Computed values

| Formula | System | Theory | Remark | Result |
|---|---|---|---|---|
| CF4 on pristine rutile-type TiO2(110) | 0.87 intact molecules per nm² | r2SCAN+rVV10 | - | shortest F_ads–Ti_surf bond distance 2.65 Å; maximum change in C–F bond length upon adsorption 0.019 Å |
| adsorbed CHF3 on the clean (001) surface of C54-TiSi2 | 0.64 intact molecules per nm² | optB88-vdW | the thin slab distorts; the surface is metastable, as it has a lower form | shortest F_ads–Ti_surf bond distance 2.33 Å |
| ClF3 on unpassivated TiN(100) | coverage 0.86 per nm², reacted: split into Cl (on Ti) and 3 × F (on Ti), 3 Cl-F bonds opened | vdW-DF2 | - | shortest F_ads–Ti_surf bond distance 1.82 Å |
| atomic fluorine on the bare Ti(0001) surface | surface coverage 0.84 /nm² | rev-vdW-DF2 | the program warned about an electronic state | shortest F_ads–Ti_surf bond distance 2.09 Å |
| SiClF3/Ti5Si3(0001) with mixed Si/Ti termination | - | rev-vdW-DF2 | the program warned about an electronic state; some starts fell apart, so it may be short-lived | smallest bond length between F of the adsorbate and Ti of the surface 2.05 Å; smallest bond length between Si of the adsorbate and Ti of the surface 2.64 Å; smallest bond length between Cl of the adsorbate and Ti of the surface 2.56 Å; maximum F-Si bond length within the adsorbate 1.79 Å; d(Si–Cl) in the adsorbate 2.19 Å |